DFT results

According to PBEsol, the band of the O-H stretch of weakly hydrogen-bonded OH bonded to Hf and Si (one mode per cell) at the reacting site after the step Al-O-H* + HfCl4 → Al-O-HfCl3* + HCl (earlier: AlMe3 monomer binds at O-H and loses Me as CH4, then H2O replaces the grafted group's Me with OH, releasing CH4 (twice)) on α-cristobalite SiO2(101) with 4.9 single silanols per nm² (1.6 nm² cell) (remark: not checked against measurements; the product may have lower forms; rough, from few k-points) has an infrared intensity (per cell, summed over both in-plane directions) of 820 km/mol.